Crystal; Symmetry; Case; Method; Remark; Result
O vacancy in an a-Al2O3 stack contacted on both sides by TaN(001) electrodes; -; in amorphous Al2O3, 8.8 Å from the outermost electrode layer at interface 2, site with 3 Al nearest neighbours, areal density 8.0×10¹³ cm⁻²; LAK; "one site in one model; includes another atom's leaving its site; unstable Bader basins"; Bader electrons gained by the electrode from the defect -0.07
a free-standing (111) film of 4 cation layers cut from cubic (Fm-3m) HfO2; -; bare, held to its symmetry; one-shot HSE06 on r²SCAN+rVV10 orbitals and geometries; "not checked against measurements; keeps its phase only while its symmetry is held; the k-mesh can miss a band edge"; "ionisation potential averaged over the two faces 7.95 eV; electron affinity averaged over both surfaces 2.19 eV; theoretical band gap (counting any surface states) 5.76 eV"
water-induced Si–Si bond scission in the Si(SiH3)2F-SiH3 cluster model of silicon in aqueous solution; -; competing associative path, not the lowest found, 3 extra explicit waters, pure water; LC-ωPBE-D3(BJ)/SMD//B3LYP-D4; this method missed its lab check; ΔG‡(25 °C, largest rise from reactants or any earlier minimum) 118.1 kJ/mol
In3AlAs4; P-43m; Mo on Al's site, an ordered alloy, with the pure elements as reservoirs; r²SCAN+rVV10 with HSE06 band edges; not checked against measurements; "defect formation energy E^f for a mid-gap Fermi level 2.51 eV; preferred defect charge q with the electron chemical potential at mid-gap 1 e"
ligand substitution [Co(H2PO4)(H2O)5]⁺ + H2PO4⁻ → [Co(H2PO4)2(H2O)4] + H2O in aqueous solution; -; ligand, in any protonation state: phosphate; LC-ωPBE-D3(BJ)/SMD//B3LYP-D4 with no outer waters; "the same calculation in ωB97M-V/SMD missed its lab check; the method's mean absolute error on like measurements is 8.8 log units"; common logarithm of the equilibrium binding constant at 25 °C 7.8
fluorinated β-Ga2O3(010) with 11.6×10¹⁴ F/cm²; -; ligand transfer F* + CCl4 → Cl* + CFCl3, which hands Cl to a top Ga atom (originally bonded to 3 F and 2 O), 1.37 nm² slab cell; rev-vdW-DF2//r²SCAN+rVV10; "r2SCAN+rVV10 missed its lab check on barriers; includes a rearrangement after desorption; the saddle may be that of another motion; the surface is metastable, as it has a lower form"; overall activation barrier including product desorption (maximum energy increase from any state to a subsequent one) 0.41 eV
dissociative electron ionisation of an isolated InCl3(NH3) molecule into InCl3⁺, neutral NH3 and 2 outgoing electrons; -; -; ωB97M-V//ωB97X-D3(BJ); not checked against measurements; thermodynamic threshold (T = 0 K) 12.25 eV
La-substituted polar orthorhombic HfO2 with La on 6.25% of cation sites, having compensating vacancies on 1.56% and uncompensated vacancies on 1.56% of its O sites; -; σ = 0, single SQS configuration, Hf30La2O62; r²SCAN+rVV10; not checked against measurements; "B_VRH 207 GPa; Hill-averaged shear modulus 107 GPa"
gaseous Al(CF3); -; name: (trifluoromethyl)aluminium; CCSD(T)//ωB97X-D3(BJ); -; "vertical IE 9.15 eV; ionization energy (adiabatic) 8.81 eV"
3C-SiC; F-43m; Ti on C's site, charge +2, Ti relaxed off the site, like an interstitial beside a vacancy, no free-carrier scattering; r²SCAN + T-matrix and Boltzmann transport; "this method missed its lab check on dopants that give free carriers; the defect's scattering is probably a little low; may not be converged in the phonon mesh"; "phonon thermal conductivity at 300 K and a defect density of 1 × 10¹⁷ cm⁻³ 503 W/m·K; phonon heat conductivity for 1 × 10¹⁸ defects per cubic centimetre at 300 K 482 W/m·K; κph (T = 300 K, n_def = 1 × 10¹⁹ cm⁻³) 371 W/m·K; lattice heat conductivity for 1 × 10²⁰ defects per cubic centimetre at 300 K 193 W/m·K"
MgO; Fm-3m; Rh on Mg's site, charge +1; HSE06; -; onsite force constant Φii of the rhodium atom along any direction 33.5 eV/Å²
Te-doped Si3Ge (P-4m2, 2.08% of Ge sites substituted, 2.5×10²⁰ cm⁻³); -; non-SOC calculation, ordered alloy host at its undoped r2SCAN lattice constants, periodic neutral impurity array; TASK on r²SCAN geometries; "not checked against measurements; its carriers are neither clearly free nor bound; the conduction band edge is ill-defined"; "shift of the lowest split CBM level upon doping -0.213 eV; spectral weight of the lowest sublevel of the split CBM 79 %; dopant-induced shift of the second-lowest CBM sublevel 0.248 eV; spectral weight of the second-lowest sublevel of the split CBM 13 %"
melt-quenched amorphous InGaZnO4 (quench rate 3 K/ps); -; "O atom (of a hydroxyl; neighbours Zn at 2.00 Å (which has 5 O), Zn at 2.05 Å (4 O), In at 2.21 Å (5 O); H at 1.001 Å; 1.0 Å from the defect) at interstitial H (charge +1; as a hydroxyl; nearest metals Zn at 2.4 Å, Zn at 2.4 Å, In at 2.5 Å, Ga at 2.6 Å and Ga at 2.9 Å)"; HSE06 ΔSCF on r²SCAN geometries; "a learned potential made the glass; includes a lasting rearrangement of the glass; without the cell's charged background, about 0.2 eV higher per unit of positive charge"; ΔBE(O 1s) relative to the O mean in the defect-free film 1.31 eV
Mo(110) surface with a 1/2 ML (2×1) oxygen overlayer in threefold sites; -; "C atom (in C8H10O2Ru; bonded to O and Ru, and to 3 Mo of the surface) of reacted tricarbonyl(2,3-dimethylbutadiene)ruthenium (split into C8H10O2Ru (on Mo and O) and CO (on Mo)), coverage 0.89 × 10¹⁴ cm⁻²"; PBEsol ΔSCF on r²SCAN+rVV10 geometries; "not checked against measurements; other products may be lower"; C 1s CLS with the bare-surface work function added, vs. gaseous Ru(dmbd)(CO)3 (C site bonded to O and Ru) -2.64 eV
RuO adsorbed on Ru(0001) with an C precoverage of 3.9 nm⁻²; -; slab cell with a surface area of 1.02 nm²; rev-vdW-DF2; the search may have missed a lower arrangement of the layer; "shortest adsorbate-surface Ru-Ru bond length 2.48 Å; intra-adsorbate Ru–O bond length 1.68 Å"
GeH4 + HCl → GeH3Cl + H2 TS (protolysis, gas phase); -; on the S = 0 spin surface; ωB97X-D3(BJ); -; "r(Ge–H) for the bond being broken 1.83 Å; Mayer bond order (MBO) of the Ge–H bond being broken 0.36; r(H–Cl) for the bond being broken 1.77 Å; Mayer bond order (MBO) of the H–Cl bond being broken 0.26; r_Ge–Cl (forming bond) 2.63 Å; Mayer bond order of the incipient Ge···Cl bond 0.47"
Si–N scission by HF2⁻(aq) at Si(OH)2-NH in cyclo-Si(OH)2NH(SiH2NH) (Si3N4 cluster model); -; explicit solvation by 3 further H2O, 1 mol dm⁻³ etchant, direct mechanism involving no adduct, as an alternative to the lowest route found; ωB97M-V/C-PCM//B3LYP-D4; "this method missed its lab check; ωB97M-V's Si-N barriers are far below those from measured etch rates"; ΔG‡(25 °C, largest rise from reactants or any earlier minimum) 55.2 kJ/mol
a-GaZnO (Ga:Zn = 1:2); -; "Ga atom (neighbours O at 1.81, 1.85, 1.86 and 1.87 Å; nearest metal Zn at 2.75 Å; 4.11 Å from the defect) at an O vacancy (charge +1; the missing O was bonded to 1 Ga and 3 Zn; nearest metals Ga at 1.6 Å, Zn at 2.0 Å, Zn at 2.2 Å, Zn at 2.3 Å and Zn at 3.2 Å)"; LAK on r²SCAN geometries; "not checked against measurements; a learned potential made the glass; the isotropic part lacks core polarization; this form is never the stable one in HSE06"; "Ga-69 isotropic HFCC 44.7 MHz; ⁶⁹Ga hyperfine tensor eigenvalue closest to zero 42.4 MHz; principal ⁶⁹Ga hyperfine coupling constant of intermediate magnitude 42.5 MHz; largest-magnitude principal component of the gallium-69 hyperfine interaction 49.1 MHz"
gaseous tin tetrachloride (SnCl4); -; Sn atom (bonded to 4 Cl), free molecule; r²SCAN+rVV10; -; bonded Sn–Cl distance 2.30 Å
low-cristobalite SiO2 (101) facet terminated by single silanols at 4.9/nm²; -; "Hf atom (in C8H19HfN2; bonded to 2 N and C, and to 2 O of the surface) of the adsorbed product of the step O-Hf(NEt2)3* → O-Hf(NEt2)(NEtCHMe)* + HNEt2 (earlier: Hf(NEt2)4 binds at O-H and loses NEt2 as HNEt2), coverage 0.61 × 10¹⁴ cm⁻²"; PBEsol ΔSCF on r²SCAN+rVV10 geometries; "its lab check passed, but had no case like this; its calibration, in a metal, may not carry over; the product may have lower forms; less sure for a transition metal in a compound"; EB(Hf 4f7/2) (adsorbate-free surface E_vac = 0, calibrated to one experimental line) 20.50 eV
adsorbed SiHOC(CF3)(CHC(CF3)(O)) on Ir(211); -; -; rev-vdW-DF2; -; "intra-adsorbate Si–H bond length 1.51 Å; r_max(C–F), adsorbate-internal bonds 1.36 Å"
clean W(110); -; butanoic acid adsorbed, in-plane cell area 1.13 nm²; r²SCAN+rVV10; the adsorbed molecule has a nearly broken bond; "d(C_ads–W_surf), shortest 2.20 Å; d(O_ads–W_surf), shortest 2.10 Å; maximum C-O bond elongation upon adsorption 21 %; sum of the Bader net atomic charges over the adsorbed molecule -1.08 e"
yttrium and tantalum co-doped tetragonal-phase Hf0.5Zr0.5O2 (P42/nmc), at 12.5% and 12.5% of cation sites, respectively; -; σ = 0, single SQS configuration, Hf12Zr12Y4Ta4O64; PBEsol; the same calculation in r2SCAN+rVV10 missed its lab check; "average clamped static dielectric constant 38.8; lowest principal low-frequency permittivity at constant strain, electronic plus ionic 24.7; ε2^S (static, ε1^S ≤ ε2^S ≤ ε3^S, principal values) 43.5; maximum principal value of the clamped static dielectric tensor (constant strain) 48.2"
single Ta atom on freestanding 1H-WSe2 monolayer with two adjacent Se vacancies in the top Se layer; -; adsorbed state reached from the upper face, periodic substrate layer of 79 atoms; HSE06+rVV10 on r²SCAN+rVV10 geometries; -; "absolute HOMO level on the vacuum scale, atom side -4.73 eV; ε_LUMO relative to E_vac on the atom's side -3.93 eV"
ZrO2:Sc (Pca2₁, 6.25% cation-site substitution, 1.56% of O sites vacant for charge balance); -; film constrained in plane to the (001) net of the polar phase, biaxially strained by 0%, own lowest-energy orientation, alloy modeled by one Zr30Sc2O63 SQS; PBEsol; not checked against measurements; energy difference from the polar Pca2_1 film, E − E_film(Pca2_1) 0.0 meV per formula unit
N(CH3)2 detachment step on Al–Sc-terminated Al3Sc(111) (AlCp(N(CH3)2)2* → AlCp(N(CH3)2)* + N(CH3)2*); -; -; rev-vdW-DF2; this method puts whole depositions too far uphill; reaction energy for separately adsorbed reactants and products -0.14 eV
the transition state of the gas-phase protolysis GeH4 + N2H4 → GeH3NHNH2 + H2; -; singlet path; ωB97X-D3(BJ); -; "r(Ge–H) for the bond being broken 2.07 Å; Mayer bond order (MBO) of the Ge–H bond being broken 0.44; r(H–N) for the bond being broken 1.18 Å; Mayer bond order (MBO) of the H–N bond being broken 0.53; r_Ge–N (forming bond) 1.99 Å; Mayer bond order of the incipient Ge···N bond 0.69"
clean NiAl(110) surface after uptake of 26.0 H atoms/nm²; -; 0.92 nm² slab cell; r²SCAN+rVV10; "a rebuilt layer, which a real surface needn't reach; from a provisional projection"; "average ICOHP per intact Al–Ni backbond prior to modification, for raised surface Al coordinated to 4 added H -1.63 eV; mean ICOHP per surviving Al–Ni back bond on the modified surface (lifted surface Al bonded to 4 of the added H atoms) -1.12 eV"
Br-covered Nb(110) (0.8 Br atoms per nm² on the terrace); -; etch step *Nb + *Br → NbBr(g) (the Nb is an adatom, and takes Br from the terrace), 1.23 nm² slab cell; transition-state theory on RPBE//r²SCAN+rVV10; "not checked against measurements; its electronic state is in doubt; the products lie above the transition state; the saddle may be that of another motion"; "log10 k for crossing the barrier at 25 °C (k in s⁻¹) 6.4; log10 k for crossing the barrier at 250 °C (k in s⁻¹) 9.0; log10 k for crossing the barrier at 600 °C (k in s⁻¹) 10.4"
rearrangement of adsorbed Ta(NH3)F2 to adsorbed Ta(NH2)(HF)F on the N-terminated (10-11) surface of ε-TaN; -; -; RPBE//rev-vdW-DF2; this method puts whole depositions too far uphill; reaction energy for separately adsorbed reactants and products 1.18 eV
gas-phase dissociation SiCl(OMe)3⁻ → SiCl(OMe)2⁻ + OCH3; -; -; ωB97M-V//ωB97X-D3(BJ); "not checked against measurements; the ion is at best metastable"; dissociation energy D_0 2.30 eV
Al(111)/w-Al0.67Sc0.33N(0001)/Al(111) capacitor in short circuit; -; 8 cation planes thick, ordered alloy with zigzag chains of the rarer cation, fcc Al strained to fit the film, abrupt single-domain model, with 2/3 N added for each outermost cation at its top interface, polarized away from the top interface, at the interface that the polarization points toward; r²SCAN+rVV10; "not checked against measurements; an electrode reconstructed"; "surface density of atomic contacts between the film's aluminum and the electrode's aluminum 3.6 per nm²; shortest Al(film)–Al(electrode) distance 2.74 Å; avg. film-to-electrode Al–Al contact length 2.74 Å; 2D density of Sc(film)···Al(electrode) close contacts 10.9 per nm²; length of the shortest contact between scandium in the film and aluminum in the electrode 3.06 Å; mean contact distance between the film's scandium and the electrode's aluminum atoms 3.12 Å"